First-principles data

PBE gives ilmenite-type MnNiO3 (+4.5% uniaxial strain along [1-100]) (remark: not the ground state) a lattice constant c of 13.47 Å, a density of 5.445 g/cm³, a mean distance to the nearest neighbour of 1.941 Å, a shortest distance from Mn to its first shell of neighbours of 1.914 Å, a longest distance from Mn to its first shell of neighbours of 1.973 Å and a mean transverse strain of -1.388 %. As measured, unstrained MnNiO3 (ilmenite, R-3) has c = 13.59 Å (298 K).